HgZn4S4Te in R3m, No. 160 | PET-MAD-S 1.6+D3(BJ) (machine-learned potential) | bulk modulus B0: 66 GPa
TaAg2 in Cmcm | DFT-PBEsol | bulk modulus B0: 162 GPa
NbAgNi4 in F-43m, No. 216 | optPBE-vdW | bulk modulus B0: 186 GPa
CsRb2Au3As2 in R-3m, No. 166 | DFT-PBEsol | bulk modulus B0: 23 GPa
TiNiAl in P63/mmc, No. 194 | MACE-MPA-0 (machine-learned potential) | bulk modulus B0: 132 GPa
Cd4HgS5 in I-4m2 | PET-OMat-S (machine-learned potential) | bulk modulus B0: 53 GPa
Cd2Zn3S2Se3 in Imm2, No. 44 | Stillinger-Weber (force field) | bulk modulus B0: 67 GPa
Ca2NBr in R-3m | PET-OMAD-S (machine-learned potential) | bulk modulus B0: 58 GPa
Zr2CoGe in P21/m, No. 11 | SevenNet-0 (machine-learned potential) | bulk modulus B0: 128 GPa
VW2CN2 in C2, No. 5 | hybrid DFT (HSE06) | bulk modulus B0: 411 GPa
InAl2Sb3 in Pmn21, No. 31 | PET-OMAD-S (machine-learned potential) | bulk modulus B0: 48 GPa
GaAl2As3 in Immm, No. 71 | PET-OMAD-S (machine-learned potential) | bulk modulus B0: 78 GPa
VNi5 in Cmmm, No. 65 | DFT-PBEsol | bulk modulus B0: 238 GPa
NaAg3Cl3Br in P4/mmm, No. 123 | PET-MAD-S 1.6 (machine-learned potential) | bulk modulus B0: 41 GPa
Ba2SrCa7Mg2 in I4mm, No. 107 | MACE-MPA-0 (machine-learned potential) | bulk modulus B0: 16 GPa
HfAgCu4 in F-43m, No. 216 | hybrid DFT (HSE06) | bulk modulus B0: 137 GPa